First-principles data

- wurtzite GaN (No. 186), Ge(Ga)–Mn(Ga) complex, q = 0, S = 5/2, approximately C1 symmetry: r2SCAN on HSE06 geometries total spin-up minus spin-down population of the Ga atoms 0.12 electrons, total spin-up minus spin-down population of the Ge atoms 0.01 electrons, total spin-up minus spin-down population of the Mn atoms 4.48 electrons, total spin-up minus spin-down population of the N atoms 0.39 electrons